At the harmonic transition-state theory on rev-vdW-DF2 level, the reaction IrCp(CO)* → Ir(CO)* + (Cp)* on Ir(100) (remark: this method missed its lab check on barriers; an adsorbate's ring lies on the surface, and has nearly left its metal) shows a log₁₀ of the forward rate constant kf (s⁻¹) at 200 °C of 3.5, a log₁₀ of the forward rate constant kf (s⁻¹) at 300 °C of 5.3 and a log₁₀ of the forward rate constant kf (s⁻¹) at 400 °C of 6.6. According to harmonic transition-state theory on rev-vdW-DF2, Rh(hfac)(CO)2* → Rh(hfac)(CO)* + CO* on Rh(111) with 7.6 O atoms nm⁻² preadsorbed (1.57 nm² cell, hfac: hexafluoroacetylacetonate) (remark: this method missed its lab check on clean surfaces' barriers; the layer rearranges into a higher form than its reference, and a lower one may exist; the layer has a lower arrangement that the search missed; the search may have missed a lower arrangement of the layer; may be too fast, as any rise to the separated fragments isn't counted) has a log₁₀ of the forward rate constant kf (s⁻¹) at 200 °C of 7.8, a log₁₀ of the forward rate constant kf (s⁻¹) at 300 °C of 8.7 and a log₁₀ of the forward rate constant kf (s⁻¹) at 400 °C of 9.4. At the harmonic transition-state theory on rev-vdW-DF2 level, the loss of one H atom from adsorbed HCOOH to the Ru(0001) surface, leaving HCOO* and H*, at an oxygen precoverage of 9.8 atoms per nm² (supercell area of 1.02 nm²) (remark: this method missed its lab check on clean surfaces' barriers) shows a log₁₀ of the forward rate constant kf (s⁻¹) at 200 °C of 6.5, a log₁₀ of the forward rate constant kf (s⁻¹) at 300 °C of 7.5, a log₁₀ of the forward rate constant kf (s⁻¹) at 400 °C of 8.2 and a common logarithm of the rate constant of the back reaction in s⁻¹ per site, at 300 °C and unit coverages of 4.4. At the harmonic transition-state theory on r²SCAN+rVV10//rev-vdW-DF2 level, the dissociation step *RuH2(PF3) → *RuH2 + *PF3 on the (110) facet of RuAl terminated by both Al and Ru (remark: the same calculation in rev-vdW-DF2 missed its lab check on barriers; a ligand is bound by another atom than usual; the saddle has no imaginary mode on a rigid slab; the energy of spin polarization is rev-vdW-DF2's; the slab's lower magnetic state isn't used) shows a log₁₀ of the forward rate constant kf (s⁻¹) at 200 °C of 11.2, a log₁₀ of the forward rate constant kf (s⁻¹) at 300 °C of 11.5 and a log₁₀ of the forward rate constant kf (s⁻¹) at 400 °C of 11.7. At the harmonic transition-state theory on optB88-vdW//rev-vdW-DF2 level, the reaction CoH(PF3)4* → Co(PF3)4* + H* on Si-terminated CoSi2(111) precovered with 4.0 CH3 per nm² (1.49 nm² cell) (remark: the same calculation in rev-vdW-DF2 missed its lab check on clean surfaces' barriers; the saddle has no imaginary mode on a rigid slab; may be too fast, as any rise to the separated fragments isn't counted) shows a log₁₀ of the forward rate constant kf (s⁻¹) at 200 °C of 10.1, a log₁₀ of the forward rate constant kf (s⁻¹) at 300 °C of 10.5, a log₁₀ of the forward rate constant kf (s⁻¹) at 400 °C of 10.8 and a log10 γ (reaction probability per gas-phase collision with the surface, no blocking by the layer, 300 °C) of -0.4. According to harmonic transition-state theory on RPBE//rev-vdW-DF2, *HCHO → *HCO + *H on C6H6*-precovered Mo(110), 1.7 C6H6* nm⁻² (supercell area of 1.75 nm²) has a log₁₀ of the forward rate constant kf (s⁻¹) at 200 °C of 10.0, a log₁₀ of the forward rate constant kf (s⁻¹) at 300 °C of 10.6, a log₁₀ of the forward rate constant kf (s⁻¹) at 400 °C of 11.0 and a common logarithm of the rate constant of the back reaction in s⁻¹ per site, at 300 °C and unit coverages of 6.0. According to harmonic transition-state theory on r²SCAN+rVV10//rev-vdW-DF2, dissociation of adsorbed Al(C2H5)3Br into adsorbed Al(C2H5)2Br and C2H5 on the Al-terminated (110) surface of D0₂₃ ZrAl3 (remark: the same calculation in rev-vdW-DF2 missed its lab check on barriers) has a log₁₀ of the forward rate constant kf (s⁻¹) at 200 °C of 8.3, a log₁₀ of the forward rate constant kf (s⁻¹) at 300 °C of 9.1, a log₁₀ of the forward rate constant kf (s⁻¹) at 400 °C of 9.6 and a common logarithm of the rate constant of the back reaction in s⁻¹ per site, at 300 °C and unit coverages of 2.6.